First-principles data

We ran r²SCAN on TaNbMoP3 (space group Cm) and found that its formation enthalpy is -0.93 eV atom⁻¹. We ran HSE on Cu2Pd3O8 (space group Imm2, orthorhombic) and found that its formation enthalpy is -0.14 eV atom⁻¹. We ran SevenNet-l3i5 (machine-learned potential) on Ti4NbGa3 (space group I4/mcm, tetragonal) and found that its formation enthalpy is -0.42 eV atom⁻¹. When VPd6Au2 (space group C2/m, monoclinic) is calculated with r²SCAN (remark: doubtful: it includes the strain energy of another functional's geometry), the formation enthalpy is -0.17 eV atom⁻¹. We ran GGA-PBEsol on Zr3TiV6Ir2 (space group R3m, rhombohedral) and found that its formation enthalpy is -0.42 eV atom⁻¹. When Mg2Cd3S3Te2 (space group R3m) is calculated with r2SCAN+D3(BJ), the formation enthalpy is -0.94 eV atom⁻¹. When Sr2PdIn2Sn4 (space group I4/mmm, tetragonal) is calculated with SG4 (remark: doubtful: it includes the strain energy of another functional's geometry), the formation enthalpy is -0.49 eV atom⁻¹. We ran PET-OMAD-S (machine-learned potential) on MgZnPb6S8 (space group P-1, triclinic) and found that its formation enthalpy is -0.63 eV atom⁻¹. We ran GGA-PBEsol on MgHf2C (space group R3m) and found that its formation enthalpy is -0.50 eV atom⁻¹. When ScHf2Al3 (space group Imma, orthorhombic) is calculated with r²SCAN, the formation enthalpy is -0.41 eV atom⁻¹. We ran r²SCAN on Zn3SSeTe (space group Imm2, orthorhombic) and found that its formation enthalpy is -0.76 eV atom⁻¹. When BaMg6Al2 (space group P4/mmm) is calculated with HSE, the formation enthalpy is -0.09 eV atom⁻¹. When Lu4Sn3GeO14 (space group R-3m, rhombohedral) is calculated with r²SCAN, the formation enthalpy is -2.84 eV atom⁻¹. We ran r²SCAN on In3P2As (space group P63mc, hexagonal) and found that its formation enthalpy is -0.36 eV atom⁻¹. When Y4Si5Ge (space group C2/m) is calculated with mBEEF (remark: doubtful: it includes the strain energy of another functional's geometry), the formation enthalpy is -0.66 eV atom⁻¹. When TiNiAg (space group I4mm) is calculated with r²SCAN, the formation enthalpy is -0.16 eV atom⁻¹.